wurtz-stannite Cu2ZnSiS4 by the study of doping limits (r²SCAN, against HSE06's band edges) -> E_CBM − E_pin for n-type doping 1.50 eV, p-type pinning level E_pin − E_VBM 0.14 eV, larger of the n-type and p-type doping limits 1.50 eV
orthorhombic In2SnO5 (space group Pnma, no. 62) by the study of doping limits (r²SCAN, against HSE06's band edges) -> E_CBM − E_pin for n-type doping -1.07 eV, p-type pinning level E_pin − E_VBM 2.14 eV
cubic ordered Mg0.25Zn0.75S (space group P-43m, no. 215) by the study of doping limits (r²SCAN, against HSE06's band edges) -> E_CBM − E_pin for n-type doping 0.09 eV, p-type pinning level E_pin − E_VBM -0.02 eV
T2-MgAl2C2 by the study of doping limits (r²SCAN, against HSE06's band edges) -> E_CBM − E_pin for n-type doping 0.22 eV, p-type pinning level E_pin − E_VBM -0.08 eV
rhombohedral MgCN2 (space group R-3m, no. 166) by the study of doping limits (r²SCAN, against HSE06's band edges) -> E_CBM − E_pin for n-type doping 0.839 eV, p-type pinning level E_pin − E_VBM 1.18 eV
AlN (space group F-43m) by the study of doping limits (r²SCAN, against HSE06's band edges) -> E_CBM − E_pin for n-type doping -1.59 eV, p-type pinning level E_pin − E_VBM 0.44 eV
β-ZnP2 by the study of doping limits (r²SCAN, against HSE06's band edges) -> E_CBM − E_pin for n-type doping -0.46 eV, p-type pinning level E_pin − E_VBM -0.90 eV
monoclinic CsY3Cu2Te6 (space group C2/m, no. 12) by the study of doping limits (r²SCAN+rVV10, against HSE06's band edges) -> E_CBM − E_pin for n-type doping 0.36 eV, p-type pinning level E_pin − E_VBM 0.03 eV, lesser of the p-type doping limit above EV and the n-type doping limit below EC 0.03 eV
Bi3AsTe6 (space group R3m) by the study of doping limits (r²SCAN+rVV10, against HSE06's band edges) -> E_CBM − E_pin for n-type doping 0.12 eV, p-type pinning level E_pin − E_VBM 0.11 eV
monoclinic AgAlSeS (space group Cc, no. 9) by the study of doping limits (r²SCAN+rVV10, against HSE06's band edges) -> E_CBM − E_pin for n-type doping 1.06 eV, p-type pinning level E_pin − E_VBM 0.07 eV
tetragonal Li2CdSiTe4 (space group I-42m, no. 121) by the study of doping limits (r²SCAN, against HSE06's band edges) -> E_CBM − E_pin for n-type doping 0.802 eV, p-type pinning level E_pin − E_VBM 0.72 eV
monoclinic Li2In2SiS6 (space group Cc, no. 9) by the study of doping limits (r²SCAN, against HSE06's band edges) -> E_CBM − E_pin for n-type doping 0.33 eV, p-type pinning level E_pin − E_VBM 0.93 eV